{"compound": "WPd3", "space_group": "No. 139", "system": "+2% strain along [110], no Poisson relaxation", "method": "TM", "theoretical Eg [eV]": 0.00}
{"compound": "wurtzite zinc selenide", "space_group": "No. 186", "system": "under uniaxial strain of +3% in the [1-100] direction", "method": "PBEsol", "E_strain [meV per atom]": 4.298, "uniaxial tensile stress (negative in compression) [GPa]": 2.333}
{"compound": "BeAg2TiSe4", "space_group": "I-4", "system": "at 1 GPa", "method": "CAM-B3LYP", "remark": "without LO-TO splitting", "highest Γ-point phonon frequency [cm-1]": 446}
{"compound": "Lu3S4", "space_group": "No. 12", "method": "r2SCAN", "theoretical Eg [eV]": 0.00}